Relaxed structures from a DFT study of an extra Ar atom in amorphous WSi2

They can include metastable forms, forms that only their symmetry keeps from distorting, and reference structures, such as a clean host or a free molecule. Many lattices were held, and may come from another functional. Learned potentials proposed many of the starting structures, and made any amorphous part.

A cell of the glass after its guest was taken out (72 Si and 36 W atoms), relaxed in r2SCAN:
108
Lattice="11.6974 -0.0745 -0.1425 -0.0746 11.8536 -0.1595 -0.1432 -0.1586 11.5846" pbc="T T T"
Si 1.502 11.353 -0.159
W 6.907 0.384 -0.084
W 10.603 3.065 -0.061
W 4.043 10.715 0.01
W 4.407 4.295 0.064
Si 6.494 5.575 0.145
W 1.524 5.338 0.161
Si 6.625 3.013 0.281
W 11.382 7.799 0.477
Si 10.404 10.197 0.573
W 5.497 7.858 0.673
Si 9.173 1.002 0.768
W 2.998 1.603 1.01
W 8.555 6.59 1.142
Si 10.794 5.298 1.25
W 2.5 8.227 1.203
Si 1.048 3.024 1.342
Si 7.605 8.992 1.258
Si 8.571 3.983 1.603
W -0.015 0.576 1.666
Si 3.718 6.137 1.704
Si 5.122 0.552 1.85
Si 4.933 2.953 2.145
Si 9.804 8.463 2.276
Si 4.509 9.409 2.277
Si 0.566 9.819 2.309
W 7.284 1.831 2.407
Si 10.307 2.417 2.387
Si 1.201 6.362 2.421
W 8.686 10.919 2.4
W 2.658 11.215 2.364
W 2.774 4.098 2.759
Si 6.425 7.277 2.862
Si 1.648 1.579 3.3
Si 6.437 10.904 3.365
Si 8.327 5.953 3.62
W 10.804 6.252 3.643
Si 2.744 8.292 3.681
Si 10.818 -0.119 3.773
Si 6.539 3.443 4.121
W 9.175 3.607 4.213
Si 0.693 4.446 4.214
Si 8.186 9.328 4.333
W 10.674 9.326 4.414
Si 8.362 0.938 4.469
Si 4.188 3.03 4.638
Si 2.893 5.819 4.567
Si 1.574 10.374 4.581
W 5.756 1.024 4.693
W 4.407 9.973 4.737
Si 3.337 0.538 4.756
Si 11.022 2.108 5.122
Si 0.823 7.731 5.105
W 6.807 7.435 5.274
Si 4.377 7.451 5.415
Si 9.372 7.461 5.455
W 1.772 2.581 5.672
Si 7.598 4.976 5.822
Si 10.294 5.209 5.973
Si 9.348 10.873 6.015
Si 6.618 9.887 6.102
W 0.053 -0.045 6.226
Si 8.651 2.708 6.363
W 1.219 5.662 6.435
Si 5.049 11.612 6.669
Si 5.609 2.27 6.833
W 2.529 11.385 6.802
Si 3.295 4.298 6.875
Si 5.496 5.426 6.911
Si 11.099 9.191 6.853
W 7.61 0.571 6.983
Si 3.603 9.145 7.073
Si 10.216 1.308 7.49
Si 0.18 3.74 7.494
Si 3.33 6.782 7.609
Si 3.448 1.83 7.705
W 8.605 6.465 7.655
Si 6.474 8.062 7.793
Si 1.034 1.529 7.92
Si 11.143 6.644 7.975
W 7.142 3.7 8.091
Si 9.623 4.215 8.219
W 1.384 8.343 8.191
Si 0.854 10.831 8.504
W 10.068 10.847 8.456
Si 8.711 8.801 8.639
W 6.748 10.61 8.588
Si 4.217 10.943 8.915
Si 4.571 3.812 9.102
Si 6.523 1.361 9.225
W 4.504 8.478 9.309
W 5.497 6.074 9.392
W 8.98 1.021 9.698
W 2.443 0.722 9.758
Si 0.261 3.875 9.822
Si 7.842 5.714 9.955
Si 0.76 6.936 10.129
Si -0.16 9.366 10.192
Si 11.556 0.948 10.339
W 10.253 5.491 10.295
Si 8.362 3.441 10.369
Si 2.287 9.038 10.447
Si 8.564 10.514 10.524
Si 2.347 3.007 10.654
Si 3.314 6.575 10.829
Si 9.149 7.842 10.771
Si 4.622 1.33 10.854
Si 6.111 9.646 10.873

A cell of the glass after its guest was taken out (72 Si and 36 W atoms), relaxed in r2SCAN:
108
Lattice="11.6974 -0.0745 -0.1425 -0.0746 11.8536 -0.1595 -0.1432 -0.1586 11.5846" pbc="T T T"
W 10.622 3.051 -0.079
Si 1.588 11.487 -0.077
W 3.959 10.652 0.008
W 4.397 4.267 0.08
W 1.523 5.338 0.193
Si 6.458 5.618 0.204
Si 6.647 3.034 0.312
W 11.523 7.893 0.278
Si 10.498 10.219 0.478
W 5.529 7.902 0.702
Si 9.17 1.051 0.804
W 2.998 1.615 1.024
W 8.611 6.598 1.112
Si 10.832 5.316 1.259
W 2.524 8.199 1.257
Si 7.666 8.979 1.286
Si 1.053 3.039 1.371
Si 8.615 3.961 1.645
W 0.016 0.565 1.659
Si 3.747 6.121 1.743
Si 5.116 0.531 1.753
Si 4.918 2.92 2.153
Si 9.969 8.423 2.203
Si 4.532 9.416 2.316
Si 0.61 9.804 2.301
W 7.248 1.783 2.434
Si 10.413 2.464 2.397
W 8.744 10.921 2.362
W 2.721 11.213 2.391
Si 1.192 6.359 2.458
W 2.785 4.099 2.782
Si 6.461 7.329 2.887
Si 1.688 1.527 3.335
Si 6.487 11.055 3.377
Si 8.327 5.938 3.61
Si 10.814 11.716 3.607
W 10.804 6.208 3.711
Si 2.738 8.309 3.735
Si 6.515 3.575 4.015
W 9.147 3.589 4.203
Si 0.681 4.382 4.232
Si 8.208 9.298 4.244
Si 8.534 0.889 4.423
W 10.698 9.298 4.378
Si 2.867 5.803 4.631
Si 1.605 10.413 4.559
Si 4.192 3.102 4.683
Si 3.438 0.581 4.793
W 5.878 1.188 4.829
W 4.454 10.018 4.75
Si 10.994 2.108 5.208
Si 0.84 7.684 5.158
W 6.818 7.476 5.303
Si 4.385 7.466 5.404
Si 9.385 7.47 5.48
W 1.799 2.54 5.671
Si 7.65 5.088 5.884
Si 7.79 2.68 6.033
Si 10.248 5.155 5.978
Si 9.402 10.835 5.978
Si 6.679 9.911 6.102
W 0.036 11.761 6.065
W 1.162 5.577 6.473
Si 5.092 11.616 6.695
Si 11.162 9.244 6.812
W 2.546 11.358 6.828
Si 3.286 4.279 6.89
Si 5.488 5.543 6.911
W 7.726 0.473 7.015
Si 5.554 2.263 7.036
Si 3.633 9.137 7.079
Si 10.13 1.362 7.392
Si -0.005 3.598 7.411
Si 3.339 6.747 7.585
Si 3.391 1.803 7.723
W 8.588 6.507 7.72
Si 6.434 8.089 7.827
Si 1 1.489 7.919
Si 11.089 6.634 7.917
W 7.043 3.83 8.14
Si 9.523 4.191 8.236
W 1.383 8.278 8.154
W 10.069 10.878 8.427
Si 0.862 10.804 8.548
Si 8.687 8.845 8.619
W 6.75 10.582 8.625
Si 4.218 10.95 8.944
Si 4.529 3.887 9.102
Si 6.556 1.37 9.203
W 4.43 8.482 9.34
W 5.477 6.109 9.445
W 8.99 1.043 9.695
Si 11.333 9.037 9.718
W 2.447 0.726 9.757
Si 0.252 3.882 9.761
Si 7.83 5.718 10.012
Si 0.805 6.699 9.96
W 10.264 5.476 10.303
Si 8.343 3.426 10.379
Si -0.137 0.984 10.454
Si 2.131 8.948 10.508
Si 8.571 10.518 10.52
Si 2.315 3.02 10.64
Si 9.178 7.828 10.714
Si 4.629 1.43 10.841
Si 3.344 6.571 10.898
Si 6.078 9.678 10.897
W 6.783 0.237 11.468

A cell of the glass with one added Ar atom (1 Ar, 72 Si and 36 W atoms), relaxed in r2SCAN:
109
Lattice="11.6974 -0.0745 -0.1425 -0.0746 11.8536 -0.1595 -0.1432 -0.1586 11.5846" pbc="T T T"
Si 1.59 11.386 -0.161
W 10.626 3.008 -0.143
W 3.986 10.592 -0.009
W 4.422 4.188 0.161
W 1.526 5.282 0.165
Si 6.47 5.611 0.216
W 11.563 7.891 0.252
Si 6.68 3.022 0.416
Si 10.504 10.218 0.419
Si 9.195 1.011 0.733
W 5.597 7.92 0.682
W 3.003 1.509 1.01
W 8.651 6.62 1.095
Si 10.833 5.302 1.218
W 2.562 8.178 1.227
Si 7.735 9.035 1.186
Si 1.049 2.953 1.284
W 0.033 0.521 1.599
Si 5.163 0.41 1.707
Si 8.635 3.986 1.73
Si 3.687 6.072 1.687
Si 4.845 2.702 2.227
Si 9.995 8.439 2.179
Si 10.392 2.395 2.327
Si 4.594 9.428 2.291
Si 0.603 9.788 2.252
W 8.804 10.947 2.336
Si 1.18 6.327 2.397
W 2.704 11.148 2.368
W 7.335 1.679 2.455
W 2.668 4.017 2.717
Si 6.631 7.535 2.873
Si 1.66 1.509 3.296
Si 6.562 11.006 3.41
Ar 5.909 4.844 3.516
Si 8.44 6.001 3.611
Si 10.882 11.707 3.57
W 10.864 6.259 3.711
Si 2.8 8.366 3.704
W 9.327 3.585 4.182
Si 0.57 4.309 4.207
Si 8.258 9.342 4.243
Si 8.654 0.932 4.447
W 10.729 9.31 4.352
Si 2.826 5.923 4.453
Si 1.575 10.354 4.544
W 5.921 1.284 4.604
Si 4.026 2.876 4.559
Si 3.435 0.512 4.717
W 4.51 10.071 4.721
Si 11.069 2.068 5.152
Si 0.911 7.744 5.224
Si 4.459 7.516 5.344
W 6.911 7.501 5.32
Si 9.45 7.504 5.493
W 1.803 2.523 5.676
Si 7.701 2.726 5.817
Si 7.828 5.094 5.871
Si 10.337 5.209 5.965
Si 9.445 10.879 5.952
W 0.084 11.756 6.045
Si 3.722 4.594 6.13
Si 6.72 9.943 6.056
W 1.263 5.528 6.437
Si 5.235 -0.128 6.793
Si 5.491 2.427 6.788
Si 11.197 9.249 6.798
W 2.592 11.372 6.78
Si 5.699 5.673 6.925
W 7.761 0.536 6.964
Si 3.691 9.157 7.04
Si 10.154 1.34 7.332
Si -0.089 3.553 7.326
Si 3.432 6.764 7.58
Si 3.455 1.766 7.696
W 8.679 6.486 7.719
Si 6.48 8.107 7.817
Si 1.021 1.479 7.935
Si 11.179 6.592 7.917
W 7.071 3.752 8.079
Si 2.407 4.016 8.058
W 1.435 8.273 8.114
Si 9.538 4.131 8.248
W 10.119 10.895 8.394
Si 0.917 10.797 8.516
Si 8.748 8.85 8.584
W 6.811 10.616 8.569
Si 4.277 10.943 8.903
Si 6.584 1.399 9.161
Si 4.59 3.809 9.203
W 4.465 8.472 9.318
W 5.49 6.076 9.445
W 9.017 1.088 9.639
W 2.499 0.69 9.75
Si 0.294 3.794 9.727
Si 11.399 9.061 9.694
Si 7.863 5.711 10.017
Si 0.879 6.709 9.958
W 10.324 5.439 10.264
Si -0.122 0.947 10.406
Si 8.303 3.427 10.413
Si 2.146 8.932 10.485
Si 8.589 10.541 10.456
Si 9.236 7.792 10.641
Si 2.357 2.973 10.658
Si 4.655 1.495 10.815
Si 6.104 9.695 10.841
Si 3.383 6.519 10.876
W 6.797 0.254 11.426

A cell of the glass after its guest was taken out (72 Si and 36 W atoms), relaxed in r2SCAN:
108
Lattice="11.6974 -0.0745 -0.1425 -0.0746 11.8536 -0.1595 -0.1432 -0.1586 11.5846" pbc="T T T"
W 10.658 2.993 -0.145
Si 1.629 11.446 -0.128
W 4.002 10.623 -0.02
W 4.449 4.225 0.184
W 1.56 5.319 0.177
Si 6.49 5.614 0.212
W 11.572 7.904 0.226
Si 6.691 3.005 0.381
Si 10.484 10.21 0.427
Si 9.209 0.983 0.723
W 5.574 7.916 0.701
W 3.041 1.569 1.044
W 8.659 6.588 1.078
Si 10.843 5.268 1.216
W 2.559 8.216 1.244
Si 1.071 2.998 1.319
Si 7.704 8.963 1.286
W 0.032 0.533 1.607
Si 5.168 0.454 1.71
Si 8.598 3.954 1.702
Si 3.771 6.145 1.746
Si 10.019 8.39 2.169
Si 0.61 9.804 2.247
Si 10.367 2.394 2.328
Si 4.951 2.802 2.262
Si 4.593 9.48 2.291
W 8.775 10.912 2.34
W 7.344 1.647 2.415
Si 1.171 6.367 2.395
W 2.711 11.205 2.354
W 2.76 4.082 2.704
Si 6.534 7.323 2.887
Si 1.653 1.531 3.297
Si 6.54 11.022 3.474
Si 8.341 5.86 3.572
Si 10.85 11.69 3.566
W 10.821 6.185 3.689
Si 2.77 8.389 3.71
W 9.184 3.514 4.176
Si 0.713 4.392 4.181
Si 8.192 9.242 4.229
W 10.698 9.293 4.345
Si 8.622 0.879 4.455
Si 2.889 5.958 4.458
Si 1.576 10.437 4.521
W 5.967 1.36 4.622
Si 4.119 3.024 4.558
Si 3.449 0.641 4.706
W 4.385 10.204 4.713
Si 11.06 2.098 5.114
Si 0.868 7.705 5.167
W 6.895 7.299 5.3
Si 4.477 7.632 5.319
Si 9.421 7.448 5.454
W 1.818 2.557 5.643
Si 7.771 5.02 5.866
Si 10.292 5.151 5.936
Si 7.761 2.68 5.955
Si 6.618 9.829 5.992
Si 9.437 10.827 5.953
W 0.153 -0.079 6.193
Si 3.691 4.632 6.181
W 1.255 5.537 6.422
Si 5.251 -0.12 6.795
Si 5.51 2.431 6.836
Si 11.222 9.248 6.772
W 2.592 11.426 6.782
W 7.761 0.47 6.969
Si 5.678 5.628 6.95
Si 3.656 9.183 7.041
Si 10.148 1.336 7.322
Si -0.087 3.56 7.303
Si 3.431 6.8 7.572
Si 3.45 1.818 7.705
W 8.678 6.452 7.701
Si 6.499 8.061 7.801
Si 1.014 1.498 7.926
Si 11.177 6.587 7.89
W 7.066 3.749 8.141
Si 2.359 4.042 8.092
W 1.431 8.283 8.132
Si 9.542 4.108 8.253
W 10.131 10.889 8.386
W 6.81 10.573 8.549
Si 0.928 10.791 8.501
Si 8.77 8.823 8.56
Si 4.278 10.955 8.888
Si 6.587 1.37 9.155
Si 4.563 3.835 9.225
W 4.474 8.481 9.309
W 5.502 6.086 9.457
W 9.031 1.074 9.638
W 2.503 0.713 9.748
Si 0.325 3.809 9.734
Si 11.376 9.043 9.679
Si 0.882 6.684 9.932
Si 7.877 5.708 10.013
W 10.341 5.429 10.262
Si -0.099 0.941 10.409
Si 8.344 3.422 10.422
Si 8.593 10.528 10.437
Si 2.158 8.939 10.485
Si 9.242 7.778 10.631
Si 2.378 2.993 10.691
Si 4.655 1.477 10.836
Si 3.396 6.553 10.902
Si 6.123 9.678 10.853
W 6.798 0.245 11.403

A cell of the glass after its guest was taken out (72 Si and 36 W atoms), relaxed in r2SCAN:
108
Lattice="11.6974 -0.0745 -0.1425 -0.0746 11.8536 -0.1595 -0.1432 -0.1586 11.5846" pbc="T T T"
W 10.633 3.016 -0.122
W 4.033 10.662 -0.009
W 4.442 4.197 0.145
W 1.561 5.331 0.167
Si 6.442 5.601 0.283
Si 6.705 2.983 0.411
W 11.398 7.809 0.49
Si 10.385 10.2 0.551
W 5.508 7.933 0.711
Si 9.2 0.985 0.774
W 3.042 1.553 0.99
W 8.588 6.602 1.134
Si 10.83 5.293 1.23
W 2.568 8.216 1.22
Si 7.612 9.045 1.223
Si 1.105 3.007 1.263
W 0.033 0.523 1.622
Si 8.632 3.964 1.73
Si 3.761 6.11 1.693
Si 5.203 0.452 1.775
Si 10.439 2.405 2.319
Si 4.896 2.779 2.253
Si 9.812 8.466 2.291
Si 4.546 9.498 2.307
Si 0.555 9.825 2.277
W 2.636 11.206 2.321
Si 1.236 6.337 2.436
W 8.675 10.918 2.417
W 7.383 1.757 2.508
W 2.75 4.095 2.752
Si 6.59 7.311 2.83
Si 1.658 1.603 3.243
Si 6.45 10.844 3.537
Si 8.368 5.793 3.572
W 10.815 6.249 3.637
Si 10.815 11.689 3.59
Si 2.733 8.281 3.708
W 9.314 3.512 4.161
Si 0.644 4.402 4.201
Si 8.07 9.191 4.357
Si 8.612 0.828 4.487
W 10.594 9.312 4.466
Si 1.519 10.435 4.538
W 5.889 1.201 4.573
Si 4.243 3.079 4.623
Si 2.823 5.95 4.589
Si 3.372 0.666 4.653
W 4.227 10.222 4.717
Si 5.034 5.241 4.848
Si 11.117 2.118 5.099
Si 0.779 7.776 5.138
W 6.751 6.987 5.268
Si 4.428 7.76 5.375
Si 9.329 7.366 5.457
W 1.871 2.627 5.626
Si 7.676 2.607 5.735
Si 7.867 4.871 5.885
Si 10.351 5.134 5.952
Si 6.402 9.59 5.976
Si 9.396 10.853 6.048
W 0.102 -0.012 6.232
W 1.184 5.675 6.449
Si 5.179 11.643 6.611
W 2.579 11.514 6.744
Si 5.549 2.247 6.833
Si 11.086 9.175 6.903
W 7.729 0.546 7.026
Si 3.301 4.388 6.952
Si 3.497 9.251 7.091
Si 5.626 5.346 7.18
Si 10.123 1.339 7.397
Si 0.209 3.688 7.466
Si 3.351 6.87 7.461
Si 3.446 1.9 7.716
W 8.615 6.344 7.695
Si 6.508 7.928 7.8
Si 1.042 1.527 7.933
Si 11.116 6.579 7.985
W 7.14 3.551 8.095
W 1.36 8.268 8.185
Si 9.612 3.976 8.282
Si 0.912 10.781 8.427
W 6.791 10.54 8.465
W 10.111 10.9 8.478
Si 8.763 8.767 8.585
Si 4.265 10.937 8.852
Si 6.537 1.277 9.224
Si 4.657 3.787 9.16
W 4.47 8.446 9.269
W 5.54 6.054 9.529
W 2.5 0.709 9.732
W 9.005 1.115 9.673
Si 0.33 3.879 9.795
Si 7.868 5.84 10.148
Si 0.73 6.886 10.125
Si -0.114 9.345 10.164
W 10.262 5.415 10.294
Si -0.125 0.943 10.436
Si 8.32 3.5 10.443
Si 2.281 8.982 10.455
Si 8.56 10.499 10.454
Si 2.382 2.99 10.647
Si 9.217 7.848 10.732
Si 4.681 1.437 10.838
Si 6.097 9.641 10.804
Si 3.344 6.562 10.85
Si 1.41 11.163 11.367
W 6.817 0.185 11.479

A cell of the glass with one added Ar atom (1 Ar, 72 Si and 36 W atoms), relaxed in r2SCAN:
109
Lattice="11.6505 0.2769 -0.0096 0.2803 11.5556 -0.0369 -0.0101 -0.035 11.7562" pbc="T T T"
Si 7.914 1.036 0.12
Si 10.368 0.685 0.201
Si 2.442 9.583 0.257
Si 5.707 4.101 0.57
Si 5.088 10.945 0.62
Si 11.382 9.622 0.827
W 11.518 2.98 0.853
W 3.213 3.194 0.935
Si 10.177 5.047 0.931
Si 8.642 7.519 0.904
Si 1.202 4.908 1.012
Si 8.996 3.006 1.065
W 1.11 11.449 1.242
W 7.761 5.137 1.409
W 4.157 6.142 1.361
W 7.009 9.396 1.377
W 11.285 7.11 1.548
Si 9.284 10.353 1.578
Si 5.351 1.905 1.893
Si 2.049 7.548 1.876
Si 7.038 0.179 2.03
Si 3.213 0.662 2.011
Si 4.7 8.583 2.204
Si 6.512 6.994 2.494
W 9.513 1.26 2.723
Si 1.462 2.303 2.712
Si 2.322 9.825 2.806
W 5.5 4.158 3.012
Si 2.957 4.554 3.121
Si 10.435 8.697 3.059
Si 7.941 3.332 3.302
Si 10.84 3.578 3.271
Si 9.601 5.676 3.302
Si 11.679 10.873 3.379
Si 0.702 5.592 3.478
Si 3.473 6.879 3.737
Si 6.123 10.209 3.651
W 3.887 2.29 3.942
W 8.688 10.123 3.991
W 1.086 7.995 4.082
W 6.524 1.206 4.171
W 1.932 0.36 4.261
W 7.272 5.555 4.505
W 3.975 9.309 4.63
Si 11.293 1.576 4.66
W 1.303 3.548 4.857
Si 7.836 7.992 4.926
Si 9.044 0.741 5.168
Si 4.357 0.183 5.27
Si 5.348 7.19 5.267
W 4.132 4.94 5.416
Si 10.248 8.47 5.414
Si 6.049 3.324 5.543
Si 11.623 6.101 5.764
Si 2.155 6.419 5.809
Si 7.299 10.971 5.806
Si 8.498 3.851 5.922
W 11.514 10.573 5.906
Si 10.775 3.79 6.163
Si 1.936 8.852 6.228
Si 3.164 2.708 6.372
W 9.192 6.336 6.38
Si 5.523 9.321 6.567
Si 2.347 11.124 6.558
W 0.597 1.625 6.956
W 7.578 1.7 7.02
Si 9.399 10.96 7.236
W 6.918 7.322 7.309
W 3.796 7.735 7.364
Si 5.246 0.574 7.477
Si 4.988 5.566 7.714
Si 9.897 2.022 7.893
Si 11.379 9.041 7.99
Ar 2.046 4.814 8.146
Si 9.01 8.323 8.076
W 7.243 10.31 8.148
Si 11.533 11.49 8.231
Si 10.803 6.461 8.311
Si 6.657 3.41 8.488
W 9.035 4.336 8.494
Si 4.03 2.299 8.673
Si 2.313 0.367 8.837
Si 11.575 3.533 8.765
Si 1.677 7.765 8.841
Si 5.4 8.844 9.005
Si 6.943 5.727 9.204
Si 6.749 1.089 9.464
Si 3.108 9.584 9.506
W 9.113 0.436 9.714
Si 3.887 6.788 9.748
W 4.846 11.489 9.911
W 4.934 4.351 9.981
W 0.34 1.066 10.142
Si 9.525 9.584 10.06
W 7.56 8.035 10.247
W 0.515 9.757 10.223
Si 9.971 2.899 10.467
W 11.316 5.394 10.511
Si 1.459 3.116 10.811
W 7.493 3.164 10.834
Si 8.771 5.703 10.784
Si 6.926 10.35 10.813
Si 11.038 7.815 10.89
Si 2.804 5.028 10.953
Si 5.06 2.029 11.101
W 1.848 7.188 11.287
Si 2.578 0.933 11.369
Si 5.968 6.424 11.378
W 4.651 8.609 11.367

A cell of the glass after its guest was taken out (72 Si and 36 W atoms), relaxed in r2SCAN:
108
Lattice="11.6505 0.2769 -0.0096 0.2803 11.5556 -0.0369 -0.0101 -0.035 11.7562" pbc="T T T"
Si 7.949 1.045 0.135
Si 10.389 0.715 0.18
Si 2.428 9.589 0.278
Si 5.743 4.127 0.57
Si 5.079 10.939 0.618
W 11.574 3.019 0.834
Si 11.359 9.639 0.826
W 3.238 3.199 0.909
Si 10.235 5.059 0.893
Si 8.664 7.537 0.899
Si 9.04 3.013 1.035
Si 1.321 4.996 1.019
W 1.107 11.46 1.25
W 3.984 6.094 1.318
W 7.824 5.152 1.375
W 6.98 9.371 1.377
W 11.285 7.122 1.557
Si 9.257 10.342 1.575
Si 5.348 1.909 1.897
Si 2.013 7.581 1.885
Si 7.022 0.167 2.019
Si 3.214 0.672 2.01
Si 4.663 8.544 2.226
Si 6.39 6.881 2.454
W 9.519 1.268 2.706
Si 1.483 2.327 2.709
Si 2.293 9.819 2.837
W 5.521 4.154 3.001
Si 10.433 8.712 3.067
Si 2.988 4.543 3.157
Si 7.965 3.336 3.271
Si 10.853 3.582 3.259
Si 9.61 5.68 3.291
Si 11.669 10.885 3.383
Si 0.711 5.59 3.475
Si 6.105 10.193 3.656
Si 3.38 6.861 3.796
W 3.897 2.284 3.971
W 8.664 10.124 3.987
W 1.059 7.967 4.135
W 6.515 1.206 4.17
W 1.945 0.385 4.264
W 7.258 5.548 4.49
Si 11.298 1.579 4.662
W 3.955 9.302 4.665
W 1.289 3.563 4.859
Si 7.825 7.982 4.916
Si 9.051 0.743 5.162
Si 4.366 0.174 5.29
Si 5.331 7.177 5.269
Si 10.234 8.479 5.417
Si 6.043 3.327 5.544
W 4.122 4.94 5.453
Si 11.607 6.093 5.745
Si 7.294 10.985 5.818
Si 8.488 3.848 5.904
W 11.499 10.582 5.906
Si 2.13 6.321 5.993
Si 10.76 3.761 6.138
Si 1.926 8.831 6.258
W 9.182 6.336 6.36
Si 3.117 2.81 6.456
Si 2.349 11.103 6.546
Si 5.534 9.29 6.576
W 0.639 1.649 6.961
W 7.598 1.713 7.032
Si 9.396 11.001 7.238
W 6.917 7.293 7.326
W 3.785 7.694 7.385
Si 5.26 0.594 7.488
Si 4.934 5.528 7.758
Si 9.959 2.076 7.966
Si 11.378 9.044 7.991
Si 9.007 8.311 8.064
Si 10.92 6.431 8.22
W 7.25 10.3 8.156
Si 11.539 11.489 8.226
Si 6.647 3.415 8.498
W 9.049 4.379 8.477
Si 4.016 2.313 8.682
Si 0.111 3.345 8.712
Si 2.311 0.308 8.834
Si 1.646 7.677 8.812
Si 5.397 8.846 9.016
Si 6.916 5.72 9.24
Si 6.755 1.092 9.477
Si 3.077 9.525 9.518
W 9.119 0.45 9.711
Si 3.891 6.79 9.755
W 4.843 11.482 9.91
W 4.898 4.358 10.004
Si 9.516 9.592 10.029
W 0.344 1.083 10.118
W 7.565 8.023 10.248
W 0.497 9.757 10.224
Si 10.021 2.965 10.416
W 11.415 5.415 10.453
Si 2.676 5.023 10.723
Si 8.82 5.715 10.75
Si 1.512 3.068 10.798
W 7.517 3.169 10.824
Si 6.912 10.335 10.82
Si 10.984 7.818 10.901
Si 5.067 2.031 11.108
W 1.824 7.208 11.263
Si 2.584 0.915 11.364
W 4.631 8.598 11.382
Si 5.973 6.431 11.469

A cell of the glass after its guest was taken out (72 Si and 36 W atoms), relaxed in r2SCAN:
108
Lattice="11.6505 0.2769 -0.0096 0.2803 11.5556 -0.0369 -0.0101 -0.035 11.7562" pbc="T T T"
Si 10.435 0.767 0.138
Si 7.968 1.046 0.134
Si 2.385 9.566 0.256
Si 5.685 4.158 0.561
Si 5.063 10.927 0.661
W 11.66 3.076 0.764
Si 1.508 5.04 0.833
Si 11.35 9.636 0.832
Si 10.25 5.06 0.906
Si 8.663 7.516 0.905
Si 9.069 3.007 1.024
W 3.321 3.123 1.012
W 3.97 6.057 1.272
W 1.111 11.458 1.25
W 7.823 5.129 1.396
W 6.973 9.34 1.393
W 11.31 7.111 1.53
Si 9.257 10.353 1.568
Si 2.03 7.569 1.83
Si 5.361 1.896 1.942
Si 3.217 0.647 2.043
Si 7.295 11.707 1.968
Si 4.622 8.49 2.26
Si 6.39 6.879 2.49
W 9.548 1.256 2.702
Si 1.504 2.332 2.685
Si 2.314 9.802 2.814
W 5.543 4.163 3.029
Si 10.328 8.648 3.015
Si 10.91 3.607 3.221
Si 3.036 4.597 3.195
Si 7.999 3.318 3.276
Si 9.651 5.691 3.295
Si 11.699 10.856 3.386
Si 0.783 5.627 3.469
Si 6.092 10.181 3.664
Si 3.242 6.872 3.945
W 3.882 2.298 4.016
W 8.641 10.121 3.986
W 0.946 8.054 4.083
W 6.529 1.217 4.161
W 1.948 0.374 4.268
W 7.279 5.541 4.474
Si 11.308 1.598 4.648
W 3.931 9.299 4.705
W 1.308 3.562 4.84
Si 7.862 7.958 4.968
Si 9.047 0.756 5.152
Si 5.341 7.173 5.242
Si 4.382 0.177 5.3
Si 10.265 8.505 5.388
W 4.147 4.953 5.518
Si 6.048 3.355 5.559
Si 0.251 6.021 5.819
Si 7.286 10.996 5.829
Si 8.51 3.85 5.888
W 11.476 10.633 5.91
Si 10.816 3.913 6.117
Si 1.837 8.647 6.248
W 9.323 6.279 6.287
Si 3.133 2.769 6.445
Si 2.296 11.001 6.54
Si 5.59 9.246 6.567
W 0.632 1.711 6.941
W 7.583 1.745 7.029
Si 2.253 5.579 7.021
Si 9.391 11.062 7.246
W 6.927 7.185 7.351
W 3.83 7.707 7.385
Si 5.276 0.562 7.506
Si 4.914 5.512 7.821
Si 9.922 2.157 7.91
Si 8.994 8.275 8.015
Si 11.37 9.105 7.979
Si 10.843 6.488 8.245
W 7.268 10.271 8.173
Si 11.547 11.579 8.238
Si 6.529 3.394 8.543
W 8.962 4.447 8.49
Si 3.978 2.237 8.676
Si 0.084 3.366 8.734
Si 2.298 0.309 8.796
Si 1.684 7.824 8.754
Si 5.389 8.793 9.009
Si 2.121 5.186 9.401
Si 6.807 5.667 9.361
Si 6.76 1.077 9.507
Si 3.086 9.566 9.545
W 9.139 0.504 9.697
Si 3.916 6.76 9.854
W 4.846 11.47 9.927
W 4.664 4.299 10.034
Si 9.472 9.623 9.977
W 0.406 1.198 10.121
W 7.548 7.989 10.226
W 0.459 9.807 10.213
Si 10.003 3.005 10.396
W 11.391 5.465 10.435
Si 1.859 3.162 10.739
W 7.476 3.193 10.838
Si 8.791 5.713 10.778
Si 6.833 10.262 10.841
Si 10.964 7.86 10.889
Si 5.079 2.006 11.161
W 1.804 7.172 11.158
Si 2.604 0.902 11.394
W 4.63 8.613 11.412
Si 6.041 6.5 11.64
